Calculated properties

Crystal & Functional & Remark & Energy difference ΔE with respect to the octahedral 1T phase [meV per atom] \\
\hline
2H-VS₂ & r²SCAN+D3(BJ) & doubtful: a missing or small moment may come from starting with too little spin, or none & -38.04 \\